Simulation summary

formula  symmetry  case  method  result
MoWN2  P-3m1  -  PW91  average DOS within approximately ±0.2 eV of the Fermi level 0.451 states/eV per atom; average Fermi velocity 7.180 10⁵ m/s
PtVTe₄  P2/m, No. 10  -  TPSS  average DOS within approximately ±0.2 eV of the Fermi level 0.492 states/eV per atom; spin polarization near E_F 37.50 %; maximum spin magnetic moment on a single atom 1.655 μB
In₂NiCo  P4/mmm, No. 123  (100)-plane biaxial strain: +1%  DFT-LDA  average DOS within approximately ±0.2 eV of the Fermi level 0.639 states/eV per atom; average Fermi velocity 4.096 10⁵ m/s; spin polarization near E_F -0.52 %; maximum spin magnetic moment on a single atom 0.392 μB; strain energy 1.044 meV atom⁻¹; mean in-plane stress σ_∥ (positive = tensile) 1.285 GPa
ZrHfSiGe  Pm, No. 6  (001)-plane biaxial strain: -2%  WC  average DOS within approximately ±0.2 eV of the Fermi level 0.306 states/eV per atom
GaInNAs  P3m1, No. 156  -  DFT-LDA  average DOS within approximately ±0.2 eV of the Fermi level 0.108 states/eV per atom
Cu₄KAs₂  R-3m, No. 166  (0001)-plane biaxial strain: +1.5%  PW91  average DOS within approximately ±0.2 eV of the Fermi level 0.318 states/eV per atom; strain energy 4.523 meV atom⁻¹; mean in-plane stress σ_∥ (positive = tensile) 2.623 GPa
TiTaC2  P4/mmm  -  LDA+SOC  average DOS within approximately ±0.2 eV of the Fermi level 0.308 states/eV per atom; average Fermi velocity 6.608 10⁵ m/s
Ti2W5  Fmmm  -  DFT (PBE)  average DOS within approximately ±0.2 eV of the Fermi level 0.840 states/eV per atom
AlGaNAs  Pmm2, No. 25  -  SCAN  average DOS within approximately ±0.2 eV of the Fermi level 0.140 states/eV per atom
ZrTi₂SrO₆  P4/mmm, No. 123  -  r2SCAN meta-GGA  average DOS within approximately ±0.2 eV of the Fermi level 0.494 states/eV per atom
CuIn  Pm-3m, No. 221  -  DFT (PBEsol)  average DOS within approximately ±0.2 eV of the Fermi level 0.396 states/eV per atom; average Fermi velocity 10.85 10⁵ m/s
WNb  P4/nmm, No. 129  -  DFT (PBE)  average DOS within approximately ±0.2 eV of the Fermi level 0.656 states/eV per atom
GaInSbAs  R3m, No. 160  -  SCAN  average DOS within approximately ±0.2 eV of the Fermi level 0.088 states/eV per atom
NbRuTe₄  -  2D sheet  DFT (PBEsol)  average DOS within approximately ±0.2 eV of the Fermi level 0.246 states/eV per atom
IrSi₂  Fm-3m, No. 225  [001] axis strained uniaxially by +1.2%  rSCAN  average DOS within approximately ±0.2 eV of the Fermi level 0.325 states/eV per atom; average Fermi velocity 8.523 10⁵ m/s
Cd  Fm-3m, No. 225  -  DFT (PBEsol)  average DOS within approximately ±0.2 eV of the Fermi level 0.382 states/eV per atom